First-principles data

- TiV2W (F-43m): DFT-r2SCAN 3d-projected electron count per Ti site in the occupied bands 3.0, centre of gravity of the occupied Ti 3d states with respect to the Fermi energy -1.55 eV, 3d-projected electron count per V site in the occupied bands 3.9, centre of gravity of the occupied V 3d states with respect to the Fermi energy -1.44 eV, 5d-projected electron count per W site in the occupied bands 5.2, centre of gravity of the occupied W 5d states with respect to the Fermi energy -1.84 eV
- Y5Se5S2 (C2/m): r2SCAN+rVV10 V_zz at the S nucleus -1.68 ×10²¹ V/m², asymmetry parameter of the electric field gradient at S 0.39, S NQCC (absolute value) 2.82 MHz, maximum sulfur nuclear quadrupole resonance (NQR) frequency 1.44 MHz
- monoclinic Bi₉Sb (Cm, no. 8): r2SCAN+rVV10 average partial charge on bismuth by Bader partitioning 0.02 e, average partial charge on antimony by Bader partitioning -0.18 e
- orthorhombic HfVB₃ (Cmcm, no. 63): DFT-r2SCAN worst-axis ρ_0λ 27.6 ×10⁻¹⁶ Ω m²